Calculated properties

* Ni3(AsO4)2 in Cmce: r2SCAN+U maximum phonon wavenumber 898 cm^-1, highest Γ-point LO phonon wavenumber 895 cm^-1, DOS-weighted average phonon frequency ω_av 401 cm^-1, Θ_D from the first moment of the phonon DOS 769 K, largest phonon band gap 112 cm^-1, zero-point vibrational energy 74.5 meV per atom
* Sr2CoPN in P21/m: r2SCAN and HSE06 static ε_r 17
* Sr3B6O11F2 in P21, holes: HSE06 + SOC (remark: The holes are so heavy that they may hop rather than move in bands, which the calculation assumes) absolute Seebeck coefficient S(T = 600 K) at doping level N = 1e+18 cm⁻³ 770 uV/K, absolute Seebeck coefficient S(T = 600 K) at doping level N = 1e+19 cm⁻³ 571 uV/K, absolute Seebeck coefficient S(T = 600 K) at doping level N = 1e+20 cm⁻³ 372 uV/K, absolute Seebeck coefficient S(T = 600 K) at doping level N = 1e+21 cm⁻³ 165 uV/K
* tellurium trioxide (TeO3) in P6322: DFT (r2SCAN) maximum phonon wavenumber 832 cm^-1, highest Γ-point LO phonon wavenumber 832 cm^-1, DOS-weighted average phonon frequency ω_av 418 cm^-1, Θ_D from the first moment of the phonon DOS 802 K, largest phonon band gap 70 cm^-1, zero-point vibrational energy 77.7 meV per atom
* double perovskite Ba2MnMoO6, at 300 K: r2SCAN+U median phonon mean free path for heat conduction 9.2 nm, median v_g (heat carriers) 2.7 km s⁻¹, median τ_ph (heat carriers) 4.4 ps
* Bi2Te3 in C2/m, electrons: r2SCAN + SOC (remark: The undoped crystal's own electrons and holes change the coefficient by 10 μV/K or more up to 10¹⁹ per cm³ at 300 K, up to 10¹⁹ at 600 K and up to 10²⁰ at 900 K, and the second set's often at heavier doping and lower temperature too. Those values hang on the gap, and on giving electrons and holes the same relaxation time. r2SCAN usually makes a gap too narrow. HSE06 gives these bands a gap of 0.13 eV) absolute Seebeck coefficient S(T = 300 K) at doping level N = 1e+18 cm⁻³ -81 uV/K, absolute Seebeck coefficient S(T = 300 K) at doping level N = 1e+19 cm⁻³ -151 uV/K, absolute Seebeck coefficient S(T = 300 K) at doping level N = 1e+20 cm⁻³ -60 uV/K, absolute Seebeck coefficient S(T = 300 K) at doping level N = 1e+21 cm⁻³ -17 uV/K
* ThAu2Al2 in P4/nmm: DFT (r2SCAN) (1/ρ)(dρ/dT) at 300 K 0.35 % per K, volume resistivity at 77 K 3.7 μΩ·cm, 8 nm wire resistivity at 300 K along the best of three axes 32 μΩ·cm, electronic mean free path λ at T = 300 K weighted by contribution to the current 8.8 nm, τ_Drude (300 K) 12 fs, carrier thermal conductivity at 300 K according to the Wiedemann–Franz law 38 W m-1 K-1
* Ba2ZnS2F2 in P-4m2, at 300 K: DFT (r2SCAN) κ_L,a 4.2 W m-1 K-1, phonon thermal conductivity along b 4.2 W m-1 K-1, κ_ph ∥ c 2.5 W m-1 K-1
* Na4NpO5 in I4/m, at 600 K: DFT (r2SCAN) lattice contribution to the thermal conductivity 2.8 W m-1 K-1, lattice thermal conductivity without isotope scattering 2.8 W m-1 K-1, κ_L at 100 nm grain size 2.2 W m-1 K-1, lattice thermal diffusivity α_L 0.92 mm²/s, isochoric heat capacity per unit volume 3.06 MJ/(m³ K), heat-capacity-weighted mean anharmonic linewidth relative to frequency (%) 7.3
* CaAl2S4 in Cccm, at 300 K: DFT (r2SCAN) cubic anharmonic force as a percentage of the harmonic force at classical thermal displacements 16, four-phonon scattering as a percentage of all scattering of heat-carrying phonons 13, 100 × κ_C/(κ_P + κ_C) 7
* MgHfNi2Bi2 in I-42d, at 600 K: DFT (r2SCAN) 50% quantile of the κ_L-weighted phonon frequency distribution for a 100 nm grain size 55 cm^-1, 90% quantile of the κ_L-weighted phonon frequency distribution for a 100 nm grain size 103 cm^-1
* CuN4H12I4 in C2/m: r2SCAN+rVV10 (remark: without LO-TO splitting) ω_max(Γ) 3473 cm^-1
* YSc5N6 in C2/m: DFT (r2SCAN) static ε_r 64
* AgAuTe in C2/m: HSE06 + SOC electrical conductivity per relaxation time σ/τ of the undoped material in its most conductive direction at 300 K 98 ×10¹⁸ per Ω m s, electrical conductivity per relaxation time σ/τ of the undoped material in its most conductive direction at 600 K 99 ×10¹⁸ per Ω m s, electrical conductivity per relaxation time σ/τ of the undoped material in its most conductive direction at 900 K 100 ×10¹⁸ per Ω m s, intrinsic conductivity per relaxation time σ/τ at 300 K along the second most conductive axis 71 ×10¹⁸ per Ω m s, intrinsic conductivity per relaxation time σ/τ at 600 K along the second most conductive axis 72 ×10¹⁸ per Ω m s, intrinsic conductivity per relaxation time σ/τ at 900 K along the second most conductive axis 73 ×10¹⁸ per Ω m s
* ZnVO3 in P-1: r2SCAN+U rms vibrational amplitude of zinc along a single axis at T = 0 K 0.044 angstrom, rms vibrational amplitude of vanadium along a single axis at T = 0 K 0.038 angstrom, rms vibrational amplitude of oxygen along a single axis at T = 0 K 0.054 angstrom
* GeOSe in P21/c: r2SCAN+rVV10 and r2SCAN Froehlich coupling parameter of the electron polaron 0.820, polaronic binding energy of a conduction electron 40 meV, polaron effective mass m*_p (electron) 0.38 m_e, α_h 2.15, E_b (hole polaron) 106 meV, average longitudinal optical (LO) phonon energy 47 meV